DFT results

| Formula | Symmetry | Case | Functional | Remark | Result |
|---|---|---|---|---|---|
| NiAg2Zn5 | I4/mmm | - | MACE-MPA-0 (machine-learned potential) | doubtful: it relaxed to a cell whose proportions differ from the given one's by over 8% | bulk modulus 92 GPa |
| RhPt2 | I4/mmm | palladium atom occupying a rhodium lattice site, 1 in every 9 substituted | DFT (PBEsol) | - | lattice constant a 2.737 angstrom; length of lattice vector c 11.66 angstrom; doped-site bond distance d_avg, averaged over the 12 nearest neighbours 2.732 angstrom; change in average atomic volume 0.241 % |